At the HISS level, a Si dangling bond with mixed back-bonding (two O, one Si) near SiO2-covered Si(001), model 2 (0.9 Å into the amorphous SiO2 from interface 1, total charge 0, reaction: Si• + HF → Si-F + H) (remark: one path at one site in one model; a route with other bond changes is lower; the released atom ends up bonded, not free; an end point may not be fully relaxed; more than one step, with one saddle converged; the path dips below its start; not checked against measurements) shows a barrier for the forward reaction of 1.11 eV.
According to r²SCAN, a regular O atom near the interface of amorphous SiO2 on amorphous InGaZnO4 (0.3 Å into the amorphous SiO2 from interface 1, total charge +1, reaction: O-H → H on another O, sought towards the channel's middle) (remark: one path at one site in one model; not checked against measurements) has a barrier for the forward reaction of 0.43 eV, a reverse energy barrier of 0.91 eV and an energy difference between final and initial states, E_f − E_i of -0.48 eV.